Calculated properties

Au4NBr (P-43m) was studied in revPBE (remark: doubtful), where its hole effective mass (harmonic mean over directions) equals 0.557 m0. Within DFT (PBEsol), indium vanadate (InVO₄) (Cmmm) is found to have a hole effective mass (harmonic mean over directions) of 1.879 m0. Within DFT (PBEsol), K₃SbO₃ (I4̄3m) (remark: doubtful) is found to have a hole effective mass (harmonic mean over directions) of 3.485 m0. Measurements on unstrained ZnSiP2 (I-42d) find a hole mass of 0.4 m_e (300 K, Hall effect). chalcopyrite ZnSiP2 (I-42d) (on the lattice of ZnGeP2) was studied in RPBE, where its hole effective mass (harmonic mean over directions) equals 0.272 m0. Within DFT-LDA, W4S3Se5 (P3m1) (+2.25% uniaxial strain along [0001]) is found to have a hole effective mass (harmonic mean over directions) of 0.773 m0. ordered Ge₁.₅Si₁.₅N₄ (Pm) (ε_biax = -2% in the (001) plane) was studied in PBE+D3(BJ) (remark: doubtful), where its hole effective mass (harmonic mean over directions) equals 7.888 m0. Within DFT (PBEsol), AsNbO4 (Pna21) (+2.4% uniaxial strain along [001]) is found to have a hole effective mass (harmonic mean over directions) of 4.488 m0, a ΔE vs. the undeformed cell of 3.304 meV/atom and a uniaxial stress (tension positive) of 3.456 GPa. Within mBJ, SrPbTi₂O₆ (P4/mmm) (ε_biax = +1.5% in the (001) plane) (remark: doubtful) is found to have a hole effective mass (harmonic mean over directions) of 1.891 m0. antifluorite lithium telluride (Fm3̄m) (at p = 0.5 GPa) was studied in PW91, where its hole effective mass (harmonic mean over directions) equals 0.466 m0. Within mBJ, rhombohedral LaAlO3 (R-3c) (+2% biaxial strain in the (11-20) plane) is found to have a hole effective mass (harmonic mean over directions) of 1.496 m0. Within DFT (PBE), GeSi₂N₄ (Pm) (ε_biax = -2.4% in the (100) plane) (remark: doubtful) is found to have a hole effective mass (harmonic mean over directions) of 5.428 m0 and a ΔE vs. the undeformed cell of 17.78 meV/atom. W₂MoO₉ (Cmmm) was studied in DFT (PBE) (remark: doubtful: the gap is so narrow that the bands may be inverted), where its hole effective mass (harmonic mean over directions) equals 1.917 m0.